Calculated properties

Crystal	Space group	Case	Theory	Result
KNaLiAg3P2	R3m	on the lattice of KNaLiAu3P2	SOGGA11-X	onset energy of strong light absorption (abs. coeff. 10/μm) 3.062 eV; refractive index at 589 nm 2.860; refractive index at 193 nm 1.520; extinction coefficient at 193 nm 2.083
tetragonal yttrium orthoniobate	-	-2% biaxial strain in the (001) plane	DFT-r2SCAN	onset energy of strong light absorption (abs. coeff. 10/μm) 4.854 eV; reflectance (589 nm) 14.60 %; refractive index at 589 nm 2.237; extinction coefficient at 589 nm 0.000; refractive index at 193 nm 2.545; extinction coefficient at 193 nm 0.831
LiNbO3-type ZnGeO3	R3c	-2.4% biaxial strain in the (11-20) plane, other dimensions held	DFT-PBEsol	onset energy of strong light absorption (abs. coeff. 10/μm) 3.962 eV; reflectance (589 nm) 14.24 %; refractive index at 589 nm 2.212; extinction coefficient at 589 nm 0.002; refractive index at 193 nm 2.366; extinction coefficient at 193 nm 0.671
Cr1 P1 Ru1	Pnma	-	DFT-r2SCAN	onset energy of strong light absorption (abs. coeff. 10/μm) 0.981 eV; reflectance (589 nm) 54.74 %; refractive index at 589 nm 4.793; extinction coefficient at 589 nm 2.967; refractive index at 193 nm 1.933; extinction coefficient at 193 nm 2.019